Simulation summary

unsupported 6-cation-layer Hf₀.₅Zr₀.₅O₂ (001) slab cleaved from the monoclinic P21/c phase, Hf and Zr in alternate planes, 2×1 cell, bare, doped with 2 La for Hf and 1 O vacancy per 53 Å² cell, dopants in the outermost cation layer at the face with the lower vacuum level before doping | one-shot HSE06 on r²SCAN+rVV10 orbitals and geometries (remark: the same calculation in r2SCAN+rVV10 missed its lab check; includes a lasting rearrangement of the host) | segregation energy from the film's middle (negative if favorable) -1.215 eV per La